{"compound": "Cs1 Dy1 S2", "space_group": "#166", "system": "holes", "method": "r2SCAN+SOC", "thermopower at 600 K for a doping level of 1e+18 cm⁻³ [μV/K]": 664, "thermopower at 600 K for a doping level of 1e+19 cm⁻³ [μV/K]": 467, "thermopower at 600 K for a doping level of 1e+20 cm⁻³ [μV/K]": 279, "thermopower at 600 K for a doping level of 1e+21 cm⁻³ [μV/K]": 138}
{"compound": "Br6 Na3 Sm1", "space_group": "#148", "system": "electrons in the conduction band", "method": "DFT-HSE06", "thermopower at 600 K for a doping level of 1e+18 cm⁻³ [μV/K]": -788, "thermopower at 600 K for a doping level of 1e+19 cm⁻³ [μV/K]": -589, "thermopower at 600 K for a doping level of 1e+20 cm⁻³ [μV/K]": -391, "thermopower at 600 K for a doping level of 1e+21 cm⁻³ [μV/K]": -192}
{"compound": "sodium thiocyanate", "space_group": "#62", "system": "holes", "method": "r2SCAN+SOC", "thermopower at 600 K for a doping level of 1e+18 cm⁻³ [μV/K]": 728, "thermopower at 600 K for a doping level of 1e+19 cm⁻³ [μV/K]": 530, "thermopower at 600 K for a doping level of 1e+20 cm⁻³ [μV/K]": 332, "thermopower at 600 K for a doping level of 1e+21 cm⁻³ [μV/K]": 140}
{"compound": "Ga1 Rh2 Sb1 Ta2", "space_group": "#122", "system": "electrons in the conduction band", "method": "HSE06+SOC", "thermopower at 600 K for a doping level of 1e+18 cm⁻³ [μV/K]": -552, "thermopower at 600 K for a doping level of 1e+19 cm⁻³ [μV/K]": -356, "thermopower at 600 K for a doping level of 1e+20 cm⁻³ [μV/K]": -176, "thermopower at 600 K for a doping level of 1e+21 cm⁻³ [μV/K]": -52}
{"compound": "Cd1 Hg2 Te3", "space_group": "#9", "system": "holes", "method": "HSE06+SOC", "thermopower at 600 K for a doping level of 1e+18 cm⁻³ [μV/K]": -23, "thermopower at 600 K for a doping level of 1e+19 cm⁻³ [μV/K]": 301, "thermopower at 600 K for a doping level of 1e+20 cm⁻³ [μV/K]": 152, "thermopower at 600 K for a doping level of 1e+21 cm⁻³ [μV/K]": 52}
{"compound": "ordered Ga0.25Al0.75N", "space_group": "#6", "system": "electrons in the conduction band", "method": "HSE06+SOC", "thermopower at 600 K for a doping level of 1e+18 cm⁻³ [μV/K]": -424, "thermopower at 600 K for a doping level of 1e+19 cm⁻³ [μV/K]": -232, "thermopower at 600 K for a doping level of 1e+20 cm⁻³ [μV/K]": -80}
{"compound": "Ca2 Hf1 O6 Sn1", "space_group": "#14", "system": "holes", "method": "r2SCAN+SOC", "thermopower at 600 K for a doping level of 1e+18 cm⁻³ [μV/K]": 860, "thermopower at 600 K for a doping level of 1e+19 cm⁻³ [μV/K]": 662, "thermopower at 600 K for a doping level of 1e+20 cm⁻³ [μV/K]": 464, "thermopower at 600 K for a doping level of 1e+21 cm⁻³ [μV/K]": 268}
{"compound": "MgGa2O4", "space_group": "P4122", "system": "electrons", "method": "r2SCAN+SOC", "thermopower at 600 K for a doping level of 1e+18 cm⁻³ [μV/K]": -430, "thermopower at 600 K for a doping level of 1e+19 cm⁻³ [μV/K]": -237, "thermopower at 600 K for a doping level of 1e+20 cm⁻³ [μV/K]": -84}
{"compound": "As1 Ga1 In1 P1", "space_group": "#160", "system": "holes", "method": "HSE06+SOC", "thermopower at 600 K for a doping level of 1e+18 cm⁻³ [μV/K]": 489, "thermopower at 600 K for a doping level of 1e+19 cm⁻³ [μV/K]": 302, "thermopower at 600 K for a doping level of 1e+20 cm⁻³ [μV/K]": 157, "thermopower at 600 K for a doping level of 1e+21 cm⁻³ [μV/K]": 58}
{"compound": "palladium disulfide", "space_group": "#12", "system": "holes", "method": "r2SCAN+SOC", "remark": "The undoped crystal's own electrons and holes change the coefficient by 10 μV/K or more up to 10¹⁹ per cm³ at 300 K, up to 10²⁰ at 600 K and up to 10²⁰ at 900 K, and the second set's often at heavier doping and lower temperature too. Those values, of which some even have their sign reversed, hang on the gap, and on giving electrons and holes the same relaxation time. r2SCAN usually makes a gap too narrow. HSE06 gives these bands a gap of 0.84 eV", "thermopower at 600 K for a doping level of 1e+18 cm⁻³ [μV/K]": -65, "thermopower at 600 K for a doping level of 1e+19 cm⁻³ [μV/K]": -13, "thermopower at 600 K for a doping level of 1e+20 cm⁻³ [μV/K]": 199, "thermopower at 600 K for a doping level of 1e+21 cm⁻³ [μV/K]": 80}
{"compound": "lithium tantalate", "space_group": "#62", "system": "electrons in the conduction band", "method": "r2SCAN+SOC", "thermopower at 600 K for a doping level of 1e+18 cm⁻³ [μV/K]": -600, "thermopower at 600 K for a doping level of 1e+19 cm⁻³ [μV/K]": -403, "thermopower at 600 K for a doping level of 1e+20 cm⁻³ [μV/K]": -213, "thermopower at 600 K for a doping level of 1e+21 cm⁻³ [μV/K]": -70}
{"compound": "Cl1 O2 Pb1 Sb1", "space_group": "#63", "system": "electrons in the conduction band", "method": "HSE06+SOC", "thermopower at 600 K for a doping level of 1e+18 cm⁻³ [μV/K]": -451, "thermopower at 600 K for a doping level of 1e+19 cm⁻³ [μV/K]": -257, "thermopower at 600 K for a doping level of 1e+20 cm⁻³ [μV/K]": -97}